Computed values

crystal, space group, theory, density of states within about 0.2 eV of the Fermi level [states/eV per atom]
Cr8Sn, I4/mmm, DFT-PBEsol, 1.332